Computed values

monoclinic ZrO2 in P21/c, defect pair of C at the O position and Ge at the Zr position, charge -1, spin 1/2, on the O site with 4 Zr at a mean 2.21 Å, about C1 symmetry, nucleus: O with 3 Zr at 2.08 to 2.15 Å, 2.61 Å from the atom with the most spin / r2SCAN on HSE06 geometries (remark: this charge is never the stable one) / ¹⁷O quadrupolar coupling constant C_Q 1.35 MHz / N↑ − N↓ in the atom's Voronoi cell 0.072 electrons
ZrSiO4 in I41/amd, La at the Zr position, charge +1, spin 1, about C1 symmetry, nucleus: O with 1 Si at 1.65 Å and 1 Zr at 2.11 Å, with the most spin / r2SCAN on HSE06 geometries (remark: the defect's images may have set the spin's place) / ¹⁷O quadrupolar coupling constant C_Q -7.64 MHz / N↑ − N↓ in the atom's Voronoi cell 0.489 electrons
α-Al2O3 in R-3c, Ag on Al's site, charge -1, spin 1/2, about C1 symmetry, nucleus: O with 3 Al at 1.81 to 1.95 Å and 1 Ag at 2.02 Å, 2.02 Å from the atom with the most spin / hybrid DFT (HSE06) (remark: the sign means little, as η is near 1) / ¹⁷O quadrupolar coupling constant C_Q 2.62 MHz / nuclear quadrupole coupling asymmetry η 0.91
wurtzite ZnO in P63mc, Os on Zn's site, charge +3, spin 1/2, about Cs symmetry, nucleus: O with 3 Zn at 1.97 to 2.00 Å and 1 Os at 2.07 Å, 2.07 Å from the atom with the most spin / r2SCAN on HSE06 geometries / ¹⁷O quadrupolar coupling constant C_Q -2.15 MHz / N↑ − N↓ in the atom's Voronoi cell 0.018 electrons
c-In2O3, Os at the In position, charge +2, spin 3/2, on the In site with 6 O at a mean 2.18 Å, about S6 symmetry, nucleus: O with 1 Os at 1.97 Å and 3 In at 2.24 to 2.33 Å, 1.97 Å from the atom with the most spin, mean of 6 alike / r2SCAN on HSE06 geometries / ¹⁷O quadrupolar coupling constant C_Q -3.44 MHz / N↑ − N↓ in the atom's Voronoi cell 0.117 electrons
beta-Ga2O3 in C2/m, defect pair of Ti at the Ga position and Zn at the Ga position, charge +1, spin 1/2, on the Ga site with 4 O at a mean 1.84 Å and the Ga site with 6 O at a mean 2.00 Å, about C1 symmetry, nucleus: O with 3 Ga at 1.87 to 2.01 Å, 2.43 Å from the atom with the most spin / r2SCAN on HSE06 geometries / ¹⁷O quadrupolar coupling constant C_Q 1.07 MHz / N↑ − N↓ in the atom's Voronoi cell 0.242 electrons
ordered Hf0.5Zr0.5O2 in Pc, defect pair of C at the O position and La at the Zr position, polar orthorhombic phase, Hf and Zr in alternate (001) planes, charge 0, spin 1/2, on the O site with 1 Hf and 2 Zr at a mean 2.11 Å, about C1 symmetry, nucleus: O with 1 C at 1.44 Å, 2 Hf at 2.28 to 2.37 Å and 2 Zr at 2.37 to 2.38 Å, 1.44 Å from the atom with the most spin / r2SCAN on HSE06 geometries / ¹⁷O quadrupolar coupling constant C_Q -6.96 MHz / N↑ − N↓ in the atom's Voronoi cell 0.093 electrons
quartz (SiO2) in P3221, defect pair of P at the Si position and S at the O position, charge 0, spin 1/2, about C1 symmetry, nucleus: O with 2 Si at 1.61 Å, 4.81 Å from the atom with the most spin / r2SCAN on HSE06 geometries (remark: this charge is never the stable one) / ¹⁷O quadrupolar coupling constant C_Q -5.41 MHz / N↑ − N↓ in the atom's Voronoi cell 0.017 electrons